First-principles data

formula  space group  measured  theory  result
ScZr$_2$O$_5$Br  Pmmn  -  r2SCAN+D4  ρ$_{calc}$ 5.07 g cm⁻³; decomposition energy ΔE$_d$ (compound minus competing phases) 35 meV per atom
RaPoO$_3$  Imma  -  r2SCAN+rVV10  ρ$_{calc}$ 9.26 g cm⁻³; decomposition energy ΔE$_d$ (compound minus competing phases) -51 meV per atom; E$_{coh}$ 4.52 eV per atom; density of states at the Fermi energy 0.00 per eV per atom
Bi$_2$AlReO$_8$  Pm  -  r2SCAN  ρ$_{calc}$ 6.44 g cm⁻³; decomposition energy ΔE$_d$ (compound minus competing phases) 52 meV per atom; E$_{coh}$ 5.08 eV per atom
Co$_3$Ge$_7$  Im$\bar{3}$m  -  r2SCAN  ρ$_{calc}$ 7.90 g cm⁻³; decomposition energy ΔE$_d$ (compound minus competing phases) 102 meV per atom; E$_{coh}$ 4.09 eV per atom; density of states at the Fermi energy 0.17 per eV per atom
Ba$_3$SrSn$_3$Si  Pmn2$_1$  -  r2SCAN  ρ$_{calc}$ 5.02 g cm⁻³; decomposition energy ΔE$_d$ (compound minus competing phases) 54 meV per atom; E$_{coh}$ 3.51 eV per atom; density of states at the Fermi energy 0.24 per eV per atom
YbPdZn  P-62m  -  r2SCAN  ρ$_{calc}$ 9.92 g cm⁻³; decomposition energy ΔE$_d$ (compound minus competing phases) 17 meV per atom; E$_{coh}$ 3.25 eV per atom; density of states at the Fermi energy 0.60 per eV per atom
Pd$_4$S  P$\bar{4}$2$_1$c  density = 10.27 g/cm³ (single crystal, 298 K)  r2SCAN+rVV10  ρ$_{calc}$ 10.35 g cm⁻³; decomposition energy ΔE$_d$ (compound minus competing phases) -11 meV per atom; E$_{coh}$ 4.40 eV per atom; density of states at the Fermi energy 0.48 per eV per atom
BaHgGeSe$_4$  Ama2  density = 5.812 g/cm³ (orthorhombic, 153 K, calculated from lattice parameters, X-ray)  r2SCAN+rVV10  ρ$_{calc}$ 5.77 g cm⁻³; decomposition energy ΔE$_d$ (compound minus competing phases) -9 meV per atom; E$_{coh}$ 3.50 eV per atom
LiBiO2  Pccm  -  r2SCAN  ρ$_{calc}$ 7.17 g cm⁻³; decomposition energy ΔE$_d$ (compound minus competing phases) 6 meV per atom; E$_{coh}$ 3.98 eV per atom
NbBe$_2$B$_2$  I4/mmm  -  r2SCAN  ρ$_{calc}$ 5.08 g cm⁻³; decomposition energy ΔE$_d$ (compound minus competing phases) 22 meV per atom; E$_{coh}$ 5.72 eV per atom; density of states at the Fermi energy 0.31 per eV per atom
Sr3Sb2O2Te4  C2/m  -  r2SCAN+rVV10  ρ$_{calc}$ 5.47 g cm⁻³; decomposition energy ΔE$_d$ (compound minus competing phases) 44 meV per atom; E$_{coh}$ 4.05 eV per atom
Sr$_2$PdSiC$_6$  P$\bar{6}$m2  -  r2SCAN  ρ$_{calc}$ 4.25 g cm⁻³; decomposition energy ΔE$_d$ (compound minus competing phases) -41 meV per atom; E$_{coh}$ 6.14 eV per atom; density of states at the Fermi energy 0.35 per eV per atom
YScSe$_2$  P$\bar{3}$m1  -  r2SCAN  ρ$_{calc}$ 5.38 g cm⁻³; decomposition energy ΔE$_d$ (compound minus competing phases) 52 meV per atom; E$_{coh}$ 5.17 eV per atom; density of states at the Fermi energy 0.58 per eV per atom
CaZnBeN2  P3m1  -  r2SCAN  ρ$_{calc}$ 4.32 g cm⁻³; E$_{coh}$ 4.10 eV per atom
trigonal Nb3TcB2As2  P3m1  -  r2SCAN  ρ$_{calc}$ 7.86 g cm⁻³; decomposition energy ΔE$_d$ (compound minus competing phases) 83 meV per atom
CuS$_2$  Pa$\bar{3}$  density = 4.24 g/cm³ (pyrite type)  r2SCAN  ρ$_{calc}$ 4.38 g cm⁻³; decomposition energy ΔE$_d$ (compound minus competing phases) 10 meV per atom; E$_{coh}$ 3.45 eV per atom; density of states at the Fermi energy 0.48 per eV per atom